Simulation summary

crystal & space group & case & theory & εs & measured \\
\hline
21H-SiC & P3m1 & +3% biaxial strain in the (0001) plane & DFT-r2SCAN & 10.2 & unstrained SiC (6H, P63mc): static permittivity 9.6 (298 K) \\
K2UO4 (potassium uranium oxide) & I4/mmm, tetragonal & - & DFT-r2SCAN & 11.9 & - \\
Ca4PdO6 (calcium palladium oxide) & R-3c, rhombohedral & - & DFT-PBEsol & 17.0 & - \\
ordered Cs0.75Rb0.25I & Im-3m, cubic & - & DFT-PBEsol & 8.4 & - \\